* copper aluminum oxide CuAl2O4 (space group P1): r²SCAN+U mean Bader basin volume (Cu) 9.6 Å³, mean Bader basin volume (Al) 3.3 Å³, mean Bader basin volume (O) 12.4 Å³
* SrRhPdSnSb (space group P4/nmm), 121Sb nuclear gamma resonance (NGR) spectrum: DFT (r2SCAN) isomer shift against InSb (Sb) 1.78 mm/s, quadrupole coupling (Sb) 0.84 mm/s, field gradient Vzz (Sb) -1.91 ×10²¹ V/m², field gradient's asymmetry (Sb) 0.00
* Sc4TiZn5 intermetallic (space group P4/mmm): DFT (r2SCAN) volume 17.8 Å³/atom
* BaMg11Al intermetallic (space group C2/m): DFT (r2SCAN) field gradient Vzz (Ba) 2.58 ×10²¹ V/m², field gradient's asymmetry (Ba) 0.49, quadrupole coupling size (Ba) 14.7 MHz, highest NQR line (Ba) 7.65 MHz, field gradient Vzz (Al) 0.63 ×10²¹ V/m², field gradient's asymmetry (Al) 0.96
* LiMn(PO4)(OH) (space group P-1): r²SCAN+U largest spin moment within a sphere 3.40 μB
* Na2CaCdAs2 (space group Pmc21): r²SCAN shifted to the HSE06 gap refractive index at long wavelengths 3.05, electronic permittivity 9.31, refractive index at 589 nm 3.56, birefringence at long wavelengths 0.077, birefringence at 589 nm 0.110, onset of direct absorption at 1 per μm 0.98 eV
* BaPtIn3 intermetallic (space group P4/nmm): DFT (r2SCAN) shear modulus 17.6 GPa, Young's modulus 48.1 GPa, Poisson ratio 0.36, density 8.33 g/cm³, hydrostatic bulk modulus 58.3 GPa, universal anisotropy index 0.78
* CaRu2SiP (space group I4mm): DFT (r2SCAN) permittivity at 633 nm (ε1) 7.5, permittivity at 633 nm (ε2) 17
* Sc4MgCu (space group P4/mmm): DFT (r2SCAN) shear modulus 35.5 GPa, Young's modulus 88.9 GPa, Poisson ratio 0.25, density 3.39 g/cm³, hydrostatic bulk modulus 59.5 GPa, universal anisotropy index 0.90
* FeGeS (space group P2_1/c): r²SCAN + spin-orbit coupling valence spin splitting 0.00 meV, valence spin splitting coefficient α 0.00 eV Å, conduction spin splitting 0.00 meV, conduction spin splitting coefficient α 0.00 eV Å
* LaNi2Pt (space group R-3m): DFT (r2SCAN) energy of formation -0.56 eV/atom
* KLiVCl6 (space group C2): r²SCAN+U+rVV10 electron mass (at 2° from the normal to the bc plane) 4.6 m_e, electron mass (along b) 11 m_e, electron mass (at 2° from c) 50 m_e
* SrCoTeO5 (space group C2/c): r²SCAN+U (remark: elastically unstable) density 5.39 g/cm³
* scandium gold silicide Sc2AuSi (space group Amm2): DFT (r2SCAN) electrons per atom (filled shells, Sc 3d) 1.8, band centre from the Fermi level (filled shells, Sc 3d) -2.13 eV, electrons per atom (filled shells, Au 5d) 9.5, band centre from the Fermi level (filled shells, Au 5d) -5.59 eV, electrons per atom (filled shells, Si 3p) 3.5, band centre from the Fermi level (filled shells, Si 3p) -2.61 eV
* Ni2ScGeO6 (space group P1): r²SCAN+U hole mass (at 5° from [10−1]) 6.0 m_e, hole mass (at 9° from [101]) 9.0 m_e, hole mass (at 2° from the normal to the ac plane) 13 m_e
* Sr2Zn3Ga4Al intermetallic (space group P-4m2): DFT (r2SCAN) resistivity times mean free path along worst axis 25.6 ×10⁻¹⁶ Ω m²